hcp Ho [P63/mmc] by B3LYP (remark: 4f moments left out) => spin moment of holmium 0.36 Bohr magnetons; vs experiment: ordered moment = 10 μB (hcp, for Ho, neutron diffraction)